Calculated properties

We ran GGA-PBE on the MnNb(10-10) surface (R-3m) (film 5.2 angstroms in thickness) (remark: doubtful) and found that its mean NN distance is 2.384 Å, its z_max − z_min of the slab's atomic positions is 4.066 Å and its min. internuclear distance is 2.249 Å. We ran GGA-PBE on the NaGe2N3(110) surface (Cmc2_1) (film 15.1 angstroms in thickness) and found that its mean NN distance is 1.919 Å, its z_max − z_min of the slab's atomic positions is 14.02 Å and its min. internuclear distance is 1.782 Å. We ran r²SCAN on the Al3CuNiCo(010) surface (Amm2) (film 4.1 angstroms in thickness) and found that its mean NN distance is 2.455 Å, its z_max − z_min of the slab's atomic positions is 2.308 Å and its min. internuclear distance is 2.394 Å. When a thin film exposing the (0001) face of SnPb3 (t ≈ 11 Å, outermost Pb atoms replaced with Cu) is calculated with GGA-PBEsol, the mean NN distance is 2.683 Å, the distance between the outermost atomic planes is 7.901 Å and the nearest-neighbor distance between a substituted site and the rest of the film is 2.598 Å. We ran GGA-PBE on the (100) surface of HfO2 (P42/nmc) (10.8 Å film) and found that its mean NN distance is 2.045 Å, its z_max − z_min of the slab's atomic positions is 9.464 Å and its min. internuclear distance is 2.015 Å. We ran PBE+D3(BJ) on a freestanding sheet of Bi3SbTe6 (Cm) (1 monolayer) and found that its mean NN distance is 3.056 Å, its distance between the outermost atomic planes is 7.562 Å, its lattice parameter a is 4.318 Å and its lattice constant b is 7.497 Å. When the Ge4Si3C(11-20) surface (P3m1) (film 9.4 angstroms in thickness) is calculated with r²SCAN, the mean NN distance is 2.201 Å, the z_max − z_min of the slab's atomic positions is 8.611 Å and the min. internuclear distance is 1.822 Å. We ran GGA-PBE on the AlFeF5(100) surface (Immm) (film 3.6 angstroms in thickness) and found that its mean NN distance is 1.803 Å, its z_max − z_min of the slab's atomic positions is 2.351 Å and its min. internuclear distance is 1.689 Å. When the AlGa2As2Sb(100) surface (Pmn2_1) (film 8.2 angstroms in thickness) is calculated with GGA-PBEsol, the mean NN distance is 2.481 Å, the z_max − z_min of the slab's atomic positions is 6.977 Å and the min. internuclear distance is 2.436 Å. We ran GGA-PBEsol on the (0001) surface plane of low quartz (silica) (film 10.9 angstroms in thickness) and found that its mean NN distance is 1.599 Å, its z_max − z_min of the slab's atomic positions is 10.01 Å and its min. internuclear distance is 1.524 Å. We ran GGA-PBEsol on the NiAs-type chromium monotelluride(11-20) surface (P6_3/mmc) (film 8.1 angstroms in thickness) and found that its mean NN distance is 2.693 Å, its z_max − z_min of the slab's atomic positions is 6.371 Å and its min. internuclear distance is 2.666 Å. When the (11-20) surface of CoNiSi4 (R-3m) (5.6 Å film) is calculated with LDA, the mean NN distance is 2.276 Å, the z_max − z_min of the slab's atomic positions is 3.809 Å and the min. internuclear distance is 2.257 Å.